PtIn in C2/m, (11-2) surface
functional: r2SCAN
E_surf: 1.2 J m⁻²